Computed values

Sc2SiSe [C2/m] by GGA-PBEsol → DOS near E_F (about ±0.4 eV) 0.311 states/eV per atom, maximum zone-centre phonon frequency ω_max of the modelled cell 357.3 cm^-1
Ba4H4ICl3 [I4mm] by r2SCAN meta-GGA → ρ_calc 4.346 g/cm³, nearest-neighbor distance averaged over all atoms 2.889 Å, cell parameter a 6.372 Å, lattice parameter c 14.80 Å, Cl-site bond length averaged over the 14 nearest neighbours 3.575 Å
RuIn2 [P4/mmm] by rSCAN → mean atomic volume 21 Å³/atom
alpha-Pt2Si by SCAN → DOS near E_F (about ±0.2 eV) 0.239 states/eV per atom, average v_F 10.63 10⁵ m/s